DFT results

GeTe(11-20) (R3m)/ZnTe(110) (F-43m) junction
functional: r2SCAN+rVV10
work of separation (WoS): 0.65 J/m²
smallest cross-interface atomic separation: 2.69 Å
interface dipole barrier: -0.03 eV

NaF(100) (Fm-3m)/HfZrO4(001) (P21) [ferroelectric hafnia (100)] junction
functional: r2SCAN+rVV10
work of separation (WoS): 0.83 J/m²
smallest cross-interface atomic separation: 2.17 Å
interface dipole barrier: -2.63 eV